First-principles data

Crystal & Space group & Method & Result \\
\hline
Co3AgCu4 & P2/m & WC & density of states within about 0.2 eV of the Fermi energy 0.871 states/eV per atom; near-E_F spin polarization -61.67 %; largest atomic spin magnetic moment 1.642 μB \\
cubic SnCu₇ & Fm3̄m, cubic & rSCAN & density of states within about 0.2 eV of the Fermi energy 0.280 states/eV per atom \\